First-principles data

MgAl₂TiN₄ (magnesium aluminum titanium nitride) (Pmn2₁) by hybrid DFT (HSE06) => calculated energy gap 4.84 eV
intermetallic VWMo (P3m1), (112̄0) facet by DFT (r2SCAN) => surface energy σ 3.21 J/m2
Mo₃Sb₅Te₂ (I4/mmm), (213) facet by r²SCAN+rVV10 (remark: may be polar) => surface energy σ 1.36 J/m2
Ho4Sb3 (I-43d), (310) surface by r²SCAN+rVV10 => surface energy σ 1.19 J/m2
Ti₇N (titanium nitride) (R3̄) by DFT (r2SCAN) => heat of formation -0.46 eV atom⁻¹
Ta2VO6 (P42/mnm), (110) surface by r²SCAN+U => IP 4.82 eV
SbSiSe₃ (P3̄1m) by HSE06+D3 => calculated energy gap 0.66 eV
NaBaCaGaS₄ (I4̄) by DFT (r2SCAN) => average volume per atom 25.6 A^3/atom
zinc hexafluorostannate (R3̄) by HSE06 with spin-orbit coupling where it matters => electron effective mass 0.55 m_e
K2Cu3Se3 (P63/mcm) by r²SCAN+rVV10 => width of the transparency window above the lowest plasmon 1.73 eV, energy width of the hyperbolic regime 1.10 eV, chroma C* 15, L* 32, a* -1, b* -15
Cr₃VO₆ (chromium vanadium oxide) (R3̄) by r²SCAN+U+rVV10 => highest magnetic moment on any atom 2.44 Bohr magnetons, net magnetization 0.00 T, FM stabilisation energy against the most favourable competing order -36 meV per magnetic atom
SrGeO3 (Pm-3m) by r²SCAN+rVV10 => density 6.34 g/cc, atomisation energy per atom 5.44 eV atom⁻¹; vs measured: SrGeO3 (triclinic, P-1): density = 4.47 g/cm³ (direct density measurement)
Cu4Co3AlO8 (R-3m), gap: HSE06, wavelength: 248, period: 100, width: 28, height: 150 by Meep, on r²SCAN+U with the gap of HSE06 => extinction ratio of the wire grid at 248 nm 53.4 dB, transmittance of the wire-grid polariser at a wavelength of 248 nm 47 %
BePd₂S₃ (beryllium palladium sulfide) (C2/m) by DFT (r2SCAN) => r2SCAN phonon thermal conductivity in the a direction at 300 K from Boltzmann transport theory 15.65 W m⁻¹ K⁻¹, phonon thermal conductivity along b at 300 K from r²SCAN Boltzmann transport calculations 33.98 W m⁻¹ K⁻¹, lattice contribution to the c-axis thermal conductivity at 300 K from Boltzmann transport theory at the r2SCAN level 15.72 W m⁻¹ K⁻¹, phonon mean free path at which the normalized cumulative κL reaches 0.5 (BTE with r2SCAN, T = 300 K) 144.7 nm, directionally averaged lattice thermal conductivity κl at 300 K for a monoisotopic composition (Peierls–Boltzmann equation, r2SCAN) 23.51 W m⁻¹ K⁻¹, Γ_4ph/Γ_total of heat-carrying phonons at 300 K (r2SCAN, BTE) 7.9 %
trititanium pentaoxide (Cc) by r²SCAN+U (remark: without LO-TO splitting) => top zone-centre optical mode 715 1/cm
ordered BiBr₂.₅Cl₀.₅ (Pm) by DFT (r2SCAN) => electronic dielectric permittivity εel (r2SCAN meta-GGA) 5.78